Co2PtPdSi2 (P-4m2, tetragonal), copper atom occupying a cobalt lattice site (Cu_Co) (site 2 of 2), doped with 25% copper by rSCAN => DOS within ~0.4 eV of E_F 0.308 states/eV per atom
hexagonal tantalum diboride by AM05 (remark: doubtful) => DOS within ~0.4 eV of E_F 0.318 states/eV per atom
HfZrN (Pmn2_1, orthorhombic) by r²SCAN => DOS within ~0.4 eV of E_F 0.416 states/eV per atom
α-hafnium by r²SCAN => DOS within ~0.4 eV of E_F 0.782 states/eV per atom
Nb2Mo2SSe7 (P3m1), Sb substituting for Nb (next to 3 S and 3 Se), 16.7% Sb by GFN1-xTB (tight binding) (remark: doubtful: it relaxed to a cell whose proportions differ from the given one's by over 8%) => DOS within ~0.4 eV of E_F 0.451 states/eV per atom
LiIn2Ag (P4/mmm, tetragonal) by optB88-vdW => DOS within ~0.4 eV of E_F 0.336 states/eV per atom
hR6-calcium disilicide, neutral interstitial carbon (C_i), 24 atoms per supercell by LDA => DOS within ~0.4 eV of E_F 0.202 states/eV per atom
Pt3NiSi4 (Cm, monoclinic) by r²SCAN => DOS within ~0.4 eV of E_F 0.228 states/eV per atom
distorted 1T-niobium ditelluride, neutral tellurium vacancy (V_Te) (site 2 of 3), 27 atoms per supercell by PBEsol => DOS within ~0.4 eV of E_F 0.471 states/eV per atom
Mo3NbS4Se4 (P3m1, trigonal), arsenic atom occupying a selenium lattice site (As_Se) (site 1 of 4), sublattice concentration 1/12 by GFN1-xTB (tight binding) => DOS within ~0.4 eV of E_F 0.431 states/eV per atom
TaMo3Se8, neutral selenium vacancy (V_Se) (site 4 of 4) in a sheet, 36 atoms per supercell by r2SCAN+SOC => DOS within ~0.4 eV of E_F 0.344 states/eV per atom
Fe3Co2Ni (P4/mmm), under -3% of biaxial strain in the (001) plane by PBE => DOS within ~0.4 eV of E_F 0.997 states/eV per atom, spin polarisation in the vicinity of the Fermi level -70.51 %, maximum spin magnetic moment on a single atom 2.758 Bohr magnetons